At the HSE06 with spin-orbit coupling level, SeSiTe (space group P2₁/m) shows a calculated band-gap energy of 0.00 eV.
According to HSE06 hybrid DFT, BeCN₂ (space group Pca2₁) has a calculated band-gap energy of 3.05 eV.
At the r2SCAN meta-GGA level, BN₅Si₃ (space group R3̄) shows a calculated band-gap energy of 4.60 eV.
According to HSE06 hybrid DFT, As₂Be₄Te (space group P4₂/nmc) has a calculated band-gap energy of 1.23 eV.
At the r2SCAN meta-GGA level, AlN₅Ni₂Zr₂ (space group P3m1) shows a calculated band-gap energy of 0.46 eV.
At the r2SCAN meta-GGA level, Mo2MnRu3Zn2 (space group Pn-3m) shows a calculated band-gap energy of 0.00 eV.
According to HSE06 hybrid DFT, Fe₃O₆Sc (space group C2/c) has a calculated band-gap energy of 3.15 eV.
At the HSE06 hybrid DFT level, AlBiNaO₆Os (space group R3) shows a calculated band-gap energy of 1.92 eV.